DFT results

| Crystal | Symmetry | Case | Theory | Remark | Substitutional energy [eV] |
|---|---|---|---|---|---|
| Pt2B | P6_3/mmc | Br-for-B substitution, substituted fraction x = 1/8 | HSE06 | - | 4.27 |
| LiFeO3 | R-3 | Co substituting for Fe, 1 in 8 | PBEsol | - | 1.52 |
| SrZn4Si3 | P4/mmm | Zr-for-Sr substitution, substituted fraction x = 1/4 | HSE06 | doubtful: it includes the strain energy of another functional's geometry | 2.22 |
| LaNiN | P4_2/mmc | O-for-N substitution, substituted fraction x = 1/8 | r2SCAN | - | -2.21 |
| CsCo2Se2 | I4/mmm | I-for-Se substitution, substituted fraction x = 1/10 | BEEF-vdW | doubtful: it includes the strain energy of another functional's geometry | 1.01 |
| ordered SnS0.75Se1.25 | P3m1 | I-for-Se substitution (site 2 of 5), substituted fraction x = 1/15 | PBEsol+D3 | doubtful: it includes the strain energy of another functional's geometry | -0.17 |
| Zn6SSe5 | Pmm2 | Fe-for-Zn substitution (site 3 of 4), substituted fraction x = 1/24 | PBEsol | - | 1.74 |
| BaAu8Zn4 | C2/m | Pt substituting for Au (14-fold site), 1 in 16 | PET-MAD-S 1.6 (machine-learned potential) | doubtful | -0.08 |
| TiPt2Ga | Pmmn | Al-for-Ga substitution, substituted fraction x = 1/8 | SevenNet-l3i5 (machine-learned potential) | - | -0.66 |
| TiIrGe | P-62c | Pb-for-Ge substitution, substituted fraction x = 1/12 | PBEsol | - | 1.71 |
| tantalum tetratelluride | C2/c | Re-for-Ta substitution, substituted fraction x = 1/6 | r2SCAN | doubtful | 2.04 |
| rock-salt CdS | Fm-3m | Se substituting for Cd, 1 in 27 | HSE06 | doubtful: it includes the strain energy of another functional's geometry | 2.53 |
| Cd2HgSe2Te | Imm2 | Bi-for-Te substitution, substituted fraction x = 1/5 | BEEF-vdW | doubtful: it includes the strain energy of another functional's geometry | 1.58 |
| MgIrP | Pnma | Al substituting for Mg, 1 in 8 | PET-OMAD-S (machine-learned potential) | doubtful: it relaxed to a cell whose proportions differ from the given one's by over 8% | 0.63 |
| AuF2 | Cmce | Cu substituting for Au, 1 in 8 | r2SCAN | doubtful: it includes the strain energy of another functional's geometry | -2.82 |
| RuIr3 | P4/mmm | Cu substituting for Ir (next to 8 Ir and 4 Ru), 1 in 24 | PET-OMat-S (machine-learned potential) | - | 0.77 |
| enargite-type Cu3SbS4 | - | Ge-for-S substitution (site 3 of 3), substituted fraction x = 1/16 | SOGGA | doubtful: it includes the strain energy of another functional's geometry | 1.22 |
| AgIn2Po3At | P1 | Al-for-In substitution (next to 4 Po), substituted fraction x = 1/8 | HSE06 | doubtful: it includes the strain energy of another functional's geometry | -0.17 |
| La5Rh2Au | Fmmm | Ru substituting for Rh, 1 in 8 | SevenNet-0 (machine-learned potential) | - | 0.86 |
| CuAlSSe | Cc | P-for-S substitution, substituted fraction x = 1/10 | PBEsol | - | 1.71 |
| Ca6NiSb2 | P-62m | Pb substituting for Sb, 1 in 12 | r2SCAN+SOC | doubtful: it includes the strain energy of another functional's geometry | 1.26 |
| CoNiCuAl | F-43m | Sn-for-Al substitution, substituted fraction x = 1/8 | SCAN | doubtful: it includes the strain energy of another functional's geometry | 1.47 |
| cubic Laves phase NbCr2 | - | In-for-Nb substitution, substituted fraction x = 1/8 | rev-vdW-DF2 | doubtful: it includes the strain energy of another functional's geometry | 0.57 |
| In3Ga2PSb4 | R3m | Te substituting for Sb (site 2 of 4), 1 in 16 | PBEsol | - | -0.03 |